Simulation summary

[r2SCAN on HSE06 geometries] α-aluminum oxide, sulfur-for-oxygen substitution (SO), charge +1, spin 1/2, about C2 symmetry, nucleus: Al with 6 O at 1.84 to 2.06 Å, 4.74 Å from the atom with the most spin, mean of 2 alike (remark: this charge is never the stable one): e²qQ/h of ²⁷Al = 3.40 MHz, Voronoi spin population of the atom = 0.004 electrons